hexagonal aluminum nitride [#186], wurtzite-type, uniaxial tension along [2-1-10] superimposed on a constant 4 GPa hydrostatic pressure, other stresses relaxed, stress and strain excluding the hydrostatic preload / r2SCAN / smallest aluminum–nitrogen separation at maximum stress between atoms that were neighbours at zero strain: 1.89 Å / d_max(Al–N) at peak stress over pairs that are neighbors at zero strain: 1.96 Å